Calculated properties

DD-r²SCANH with spin-orbit coupling predicts that KNaAs2H4 (C2/c, monoclinic) has a DD-r2SCANH minimum direct gap minus fundamental gap of 0.02 eV. r²SCAN+rVV10 gives the Ba-Mg-Sn-Bi compound BaMgSnBi (I4/mmm, tetragonal) a magnetic moment of 0.00 Bohr magnetons per atom.